Task: estimate the DFT (PBEsol) result for an ordered Sn<sub>0.5</sub>Ge<sub>0.5</sub>O<sub>2</sub>(110) slab (space group I4<sub>1</sub>md) (9.2 Å thin film).
Answer: surface energy 1.0 J/m2

Task: estimate the HSEsol result for a Pb<sub>3</sub>STe<sub>3</sub>Zn(110) slab (space group Amm2) (10.3 Å thin film) (remark: doubtful: it includes the strain energy of another functional's geometry).
Answer: surface energy 0.4 J/m2

Q: What does vdW-DF3-opt2 give for an AuZn<sub>5</sub>(100) slab (space group P2<sub>1</sub>/m) (7.7 Å thin film) (remark: doubtful: it includes the strain energy of another functional's geometry)?
A: The surface energy is 1.1 J/m2.

Task: estimate the r2SCAN meta-GGA result for an Ag<sub>2</sub>W<sub>5</sub>(110) slab (space group C2/m) (8.7 Å thin film).
Answer: surface energy 2.8 J/m2

Q: What does SevenNet-0 (machine-learned potential) give for the (100) surface of ZrCoSi3 (space group Cmmm) (7.6 Å film)?
A: The surface energy is 1.5 J/m2.

Q: What does SOGGA give for a rhombohedral FNdO(11-20) slab (3.9 Å thin film) (remark: doubtful: it includes the strain energy of another functional's geometry)?
A: The surface energy is 0.8 J/m2.

Q: What does SevenNet-0 (machine-learned potential) give for a Pb<sub>2</sub>U(100) slab (space group Cmmm) (6.7 Å thin film)?
A: The surface energy is 0.4 J/m2.

Q: What does r2SCAN meta-GGA give for an AgPd<sub>5</sub>Sc<sub>4</sub>(110) slab (space group P4/mmm) (7.0 Å thin film)?
A: The surface energy is 1.3 J/m2.

Q: What does AM05 give for an Au<sub>3</sub>O<sub>2</sub>Rb<sub>5</sub>(100) slab (space group Pbam) (14.6 Å thin film) (remark: doubtful: it includes the strain energy of another functional's geometry)?
A: The surface energy is 0.3 J/m2.

Task: estimate the PET-OMAD-S (machine-learned potential) result for a NSbTi<sub>2</sub>(11-20) slab (space group P6<sub>3</sub>/mmc) (8.0 Å thin film).
Answer: surface energy 1.5 J/m2

Task: estimate the HSE06 hybrid DFT result for a BNbO<sub>4</sub>(110) slab (space group F-43m) (13.4 Å thin film).
Answer: surface energy 1.8 J/m2

Q: What does r2SCAN meta-GGA give for a Ni<sub>5</sub>Ru<sub>4</sub>V<sub>4</sub>(100) slab (space group I4/m) (9.2 Å thin film)?
A: The surface energy is 3.0 J/m2.

Task: estimate the DFT (PBEsol) result for a CrMo<sub>2</sub>W(110) slab (space group P4/mmm) (6.5 Å thin film).
Answer: surface energy 3.3 J/m2

Task: estimate the DFT (PBEsol) result for a Pb<sub>3</sub>S<sub>3</sub>Se<sub>2</sub>Sn<sub>2</sub>(110) slab (space group I4mm) (5.9 Å thin film).
Answer: surface energy 0.2 J/m2

Q: What does r2SCAN meta-GGA give for the (10-10) surface of Ta4Nb5 (space group P-3m1) (16.1 Å film)?
A: The surface energy is 2.6 J/m2.

Q: What does HSE06 hybrid DFT give for a Fe<sub>2</sub>MgSc<sub>3</sub>(110) slab (space group P4/mmm) (11.0 Å thin film) (remark: doubtful: it includes the strain energy of another functional's geometry)?
A: The surface energy is 0.3 J/m2.

Q: What does r2SCAN+SOC give for the (100) surface of Zr8Au (space group I4/mmm) (4.8 Å film) (remark: doubtful: it includes the strain energy of another functional's geometry)?
A: The surface energy is 1.8 J/m2.

Task: estimate the MACE-MPA-0 (machine-learned potential) result for an Al<sub>2</sub>CuNi<sub>2</sub>Pt(110) slab (space group P4mm) (6.2 Å thin film).
Answer: surface energy 1.4 J/m2

Q: What does PET-OMat-S (machine-learned potential) give for the (010) surface of PdNiSn (space group P21/m) (9.4 Å film)?
A: The surface energy is 1.3 J/m2.

Q: What does MS0 give for an Ag<sub>2</sub>SeSrTe(11-20) slab (space group P3m1) (9.0 Å thin film) (remark: doubtful: it includes the strain energy of another functional's geometry)?
A: The surface energy is 0.4 J/m2.

Task: estimate the PET-MAD-S 1.6 (machine-learned potential) result for an Ir<sub>5</sub>Nb<sub>4</sub>V(110) slab (space group P4/mmm) (8.0 Å thin film).
Answer: surface energy 3.0 J/m2

Task: estimate the MACE-MPA-0 (machine-learned potential) result for the (010) face of scotlandite (O<sub>3</sub>PbS) (10.6 Å thin film).
Answer: surface energy 0.2 J/m2

Q: What does BEEF-vdW give for the (11-20) surface of Co5Cu2 (space group R-3m) (6.2 Å film) (remark: doubtful: it includes the strain energy of another functional's geometry)?
A: The surface energy is 2.2 J/m2.

Q: What does r2SCAN+D3(BJ)-ATM+SOC give for a CaINSr(11-20) slab (space group R-3m) (9.6 Å thin film) (remark: doubtful: it includes the strain energy of another functional's geometry)?
A: The surface energy is 0.7 J/m2.